Sn3CGe2 (space group I-4m2), +1.5% biaxial strain in the (001) plane | MACE-MPA-0 (machine-learned potential) | average volume per atom: 24.6 A^3/atom
Ga5AlAs6 (space group Cm), -0.75% biaxial strain in the (001) plane | GFN1-xTB (tight binding) | average volume per atom: 23.4 A^3/atom
Mo2S3Se (space group P2_1/m), +2.4% biaxial strain in the (001) plane | rev-vdW-DF2 | average volume per atom: 19.3 A^3/atom
SrCaZrTiO6 (space group P4_2/m) | DFT-PBE | average volume per atom: 12.8 A^3/atom